First-principles data

Calculations on Al2As2In3P3 (Imm2, no. 44) with HSE yield a longest distance from P to its first shell of neighbours of 2.552 Å.

With r²SCAN, we obtain for CuInO2 (C2/m) a lattice constant a of 5.736 Å, a lattice constant b of 3.311 Å, a lattice constant c of 6.101 Å, a density of 6.348 g/cm³, a mean distance to the nearest neighbour of 1.923 Å and a mean distance from In to its 6 nearest neighbours of 2.187 Å.